Q: What does PET-MAD-S 1.6 (machine-learned potential) give for Ir4Ru5 in I4/mmm?
A: The energy of formation is 0.00 eV per atom.

Task: estimate the DFT (PBEsol) result for the neutral Y self-interstitial in CuNi4Y2As3 in P-4m2 (30-atom supercell, referenced to the pure elements).
Answer: defect formation energy 3.35 eV

Task: estimate the DFT (r2SCAN) result for perovskite GaYO3 in Pnma.
Answer: lattice constant a 5.536 Å, lattice constant b 7.545 Å and lattice constant c 5.256 Å

Task: estimate the PET-OMat-S (machine-learned potential) result for S replacing Se in Sc4As3Se in Cmmm (1/4 substitution).
Answer: substitution energy -0.37 eV

Task: estimate the DFT (PBEsol) result for neutral antisite Al on the Cu sublattice (site 1 of 2) in AlCu6Mg in P-6m2 (24-atom supercell, referenced to the pure elements) (remark: doubtful).
Answer: defect formation energy -0.01 eV

Task: estimate the PBEsol+DMFT result for V3C in Pnma.
Answer: largest lasting moment of a d shell in the paramagnet 0.156 μB, largest instantaneous moment of a d shell 1.827 μB and mass enhancement of the quasiparticles 1.244

Q: What does rev-vdW-DF2 give for neutral antisite Cu on the In sublattice in InCuTe2 in R3m (28-atom supercell, referenced to the pure elements) (remark: doubtful: it includes the strain energy of another functional's geometry)?
A: The defect formation energy is 0.13 eV.

Q: What does hybrid DFT (HSE06) give for Ca6Si2NF in Fm-3m?
A: The volume is 21.8 Å³ per atom.

Task: estimate the DFT (LDA) result for Ca4GeTe5 in I4.
Answer: energy of formation -1.36 eV per atom

Q: What does v2-sregTM give for TiVGe in I4/mmm?
A: The density of states within about 0.2 eV of the Fermi level is 0.554 states/eV per atom.

Task: estimate the optB88-vdW result for the neutral C self-interstitial in GaNbTiC in P-6m2 (32-atom supercell, referenced to the pure elements) (remark: doubtful: it includes the strain energy of another functional's geometry).
Answer: defect formation energy 2.51 eV

Task: estimate the BEEF-vdW result for FeTaNbS6 in P1 (remark: doubtful).
Answer: hole mass (harmonic mean over directions) 2.127 m_e